Within PBEsol, monoclinic ordered Mg₀.₅Zn₀.₅TeO₄ (P2, No. 3) is found to have a density of 5.869 g/cm^3, a mean NN distance of 1.929 Å, a lattice parameter a of 4.705 Å, a b-axis lattice constant of 5.633 Å, a lattice parameter c of 5.058 Å and a β (conventional cell) of 93.47 °. hexagonal InZr₃Bi₅ (P6/mmm, No. 191) was studied in r2SCAN, where its density equals 8.228 g/cm^3, its mean NN distance equals 3.187 Å, its lattice parameter a equals 6.065 Å, its lattice parameter c equals 9.081 Å and its average of the 10 shortest interatomic distances from the Zr site equals 3.075 Å. Ta2WN3 (P-6) was studied in r2SCAN, where its density equals 14.46 g/cm^3, its mean NN distance equals 2.072 Å, its lattice parameter a equals 5.182 Å, its lattice parameter c equals 2.903 Å and its average of the 6 shortest interatomic distances from the W site equals 2.154 Å. rhombohedral CoGaB₂O₆ (R3̄, No. 148) ((0001)-layered antiferromagnetic order) was studied in PBEsol, where its density equals 4.998 g/cm^3 and its mean NN distance equals 1.495 Å.